DFT results

When Ni5SnO4(BO3)2 (Pnma) is calculated with r2SCAN+U, the number of 2p electrons per boron atom in filled states is 1.0, the mean energy of the filled boron 2p states measured from the valence band edge is -5.55 eV, the number of 2p electrons per oxygen atom in filled states is 5.1 and the mean energy of the filled oxygen 2p states measured from the valence band edge is -3.69 eV. We ran r²SCAN on DyMg3 (Fm-3m) and found that its real permittivity ε′ at 633 nm is -2.3 and its dielectric loss factor ε″ at 633 nm wavelength is 19. When CaMg2Rh2 (P4/mbm) is calculated with r²SCAN, the mean atoms-in-molecules (AIM) charge on Ca is 1.27 e, the mean atoms-in-molecules (AIM) charge on Mg is 1.51 e and the mean atoms-in-molecules (AIM) charge on Rh is -2.14 e. When Th7Rh3 (P63mc) is calculated with r²SCAN, the shear modulus is 26.3 GPa, the Young's modulus E is 71.0 GPa, the transverse contraction ratio is 0.35, the calculated density is 11.8 g cm⁻³, the bulk modulus −V(∂P/∂V) is 77.9 GPa and the A^U is 0.04. In experiments on it, the density is 11.71 g/cm³ (D10_2, X-ray diffraction). We ran r²SCAN on W5NiIr4 (P4/mmm) and found that its ε_2 at 3 eV excluding the intraband (Drude) term is 23 and its ε_2 at 5 eV excluding the intraband (Drude) term is 15. When Cs6H3IBr2 (C2/m) is calculated with r2SCAN + SOC, the r2SCAN E_g w/ SOC is 3.41 eV. We ran r2SCAN+U shifted to the HSE06 gap on Mg(VO)4(PO4)4 (P1) and found that its computed onset energy in excess of the band gap E_g is 0.17 eV, its direct optical absorption onset E_onset at 10 μm⁻¹ is 3.93 eV, its absorption coefficient at 589 nm from direct transitions is 0.00 per μm and its maximum theoretical PV efficiency for a 0.5-micrometer-thick absorber (direct absorption only) is 9.8 %. When Ti5In2Si2 (Cmce) is calculated with r²SCAN, the Ti 3d partial density of states at the Fermi level per eV per Ti atom is 1.15, the In 5s partial density of states at the Fermi level per eV per In atom is 0.038, the In 5p partial density of states at the Fermi level per eV per In atom is 0.24 and the Si 3p partial density of states at the Fermi level per eV per Si atom is 0.054. We ran r²SCAN on Ac2AsH2Cl (P-3m1) and found that its number of 4p electrons per arsenic atom in filled states is 3.8, its mean energy of the filled arsenic 4p states measured from the valence band edge is -0.68 eV, its number of 1s electrons per hydrogen atom in filled states is 1.1, its mean energy of the filled hydrogen 1s states measured from the valence band edge is -2.32 eV, its number of 3p electrons per chlorine atom in filled states is 5.3 and its mean energy of the filled chlorine 3p states measured from the valence band edge is -4.84 eV. When Cs2Dy2HfS6 (C2/m) is calculated with r2SCAN+rVV10 shifted to the HSE06 gap, the n_∞ is 2.21, the electronic part of the relative permittivity (ε_el) is 4.88, the index of refraction at 589 nm is 2.33, the static electronic birefringence is 0.121, the birefringence at 589 nm is 0.162 and the Abbe's number is 13. We ran r²SCAN on Ca3P6O6N8 (P-3) and found that its elastic tensor component C11 is 189 GPa, its elastic tensor component C12 is 85.8 GPa, its elastic tensor component C13 is 41.4 GPa, its elastic tensor component C33 is 160 GPa, its elastic tensor component C44 is 34.8 GPa and its elastic tensor component C14 is 22.4 GPa. When Ca3Cu2Ni(PO4)4 (P21) is calculated with r2SCAN+U, the E_hull is 0.0 meV atom⁻¹ and the calculated density is 3.57 g cm⁻³.